Calculated properties

P63/mmc Er(0001) on Im-3m Mo(110)
functional: r2SCAN+rVV10
work of separation: 3.63 J m-2
minimum atom–atom distance between film and substrate: 2.76 Å
work function difference (Er minus Mo): -1.34 eV

cubic Rb2O(110) on anti-bixbyite Mg3P2(110)
functional: r2SCAN+rVV10
work of separation: 1.29 J m-2
minimum atom–atom distance between film and substrate: 1.86 Å
interfacial dipole: -2.66 eV

cubic Ir(111) on orthorhombic Cu2SnTe3(101)
functional: r2SCAN+rVV10
work of separation: 2.43 J m-2
minimum atom–atom distance between film and substrate: 2.57 Å
work function difference (Ir minus Cu2SnTe3): 1.10 eV

tetragonal CaO2(001) on tetragonal WO3(001)
functional: r2SCAN+rVV10
work of separation: 0.348 J m-2
minimum atom–atom distance between film and substrate: 2.51 Å
interfacial dipole: -1.07 eV

Cr(110) on Ta2O5(100) (B-type pentoxide structure)
functional: r2SCAN+rVV10
remark: this method failed a lab check: a work of adhesion's change between two substrates
work of separation: 1.95 J m-2
min(W_sep, 2γ_metal): 1.95 J m-2
contact angle: 112 degrees

Fm-3m Ag(111) on P63/mmc Hf(10-11), fit 2
functional: r2SCAN+rVV10
work of separation: 2.96 J m-2
minimum atom–atom distance between film and substrate: 2.71 Å
work function difference (Ag minus Hf): 0.675 eV

hexagonal Mg(0001) on hexagonal Sc5Ge3(0001)
functional: r2SCAN+rVV10
work of separation: 1.64 J m-2
minimum atom–atom distance between film and substrate: 2.87 Å
work function difference (Mg minus Sc5Ge3): 1.43 eV

hexagonal Ti2InN(0001) on cubic GaP(110)
functional: r2SCAN+rVV10
remark: this method failed a lab check: work of separation
work of separation: 3.28 J m-2

cubic TiIr3(110) on hexagonal AuSn(0001)
functional: r2SCAN+rVV10
work of separation: 3.37 J m-2
minimum atom–atom distance between film and substrate: 2.59 Å
work function difference (TiIr3 minus AuSn): 0.422 eV

hexagonal CdS(0001)B on rhombohedral Ga2O3(0001), fit 2
functional: r2SCAN+rVV10
work of separation: 1.00 J m-2
minimum atom–atom distance between film and substrate: 2.18 Å
interfacial dipole: -1.14 eV

NaCl-type NaH(100) on hexagonal AlN(10-10)
functional: r2SCAN+rVV10
work of separation: 1.22 J m-2
minimum atom–atom distance between film and substrate: 1.72 Å
interfacial dipole: -2.97 eV

bcc Li(110) on hexagonal YGa2(10-11)
functional: r2SCAN+rVV10
work of separation: 1.55 J m-2
minimum atom–atom distance between film and substrate: 2.59 Å
work function difference (Li minus YGa2): -0.893 eV